Simulation summary

Calculations on a sheet of BiSbTe3 (two layers, parallel, Te over Te) with PBE+D3(BJ) (remark: doubtful) yield an electron affinity of 4.3 eV.

With LDA, we obtain for an ultrathin sheet of InS (bilayer, 180° twist, S above a hollow site) an electron affinity of 5.1 eV.

Calculations on an ultrathin sheet of NiBr2 (double layer, interlayer rotation 180°, Br over a subsurface Br site) with PBE+D3(BJ) yield an electron affinity of 5.2 eV.

Calculations on an ultrathin sheet of GaSe (bilayer, 180° twist, Se on top of Ga) with r2SCAN yield an electron affinity of 3.7 eV.

Calculations on an ultrathin sheet of ordered In0.5Ga0.5S with r2SCAN (remark: doubtful) yield an electron affinity of 4.4 eV.

Calculations on an ultrathin sheet of Sc2SeTe2 (bilayer, parallel stacking, Te over Te) with PBE+D3(BJ) (remark: doubtful) yield an electron affinity of 4.9 eV.

With optB88-vdW, we obtain for an ultrathin sheet of Sb2Se3 an electron affinity of 5.1 eV.

Calculations on an ultrathin sheet of MoTe2 (bilayer, parallel stacking, Te over Te) with HSE06 yield an electron affinity of 3.6 eV.